First-principles data

| Compound | Space group | System | Functional | Remark | Energy relative to the P-3m1 ordering with 33% unlike pairs [meV atom⁻¹] |
|---|---|---|---|---|---|
| trigonal Ga3Te2S | P-3m1 | ordered P-3m1 structure with 17% unlike-atom pairs | DFT-LDA | doubtful: it includes the strain energy of another functional's geometry | -7.228 |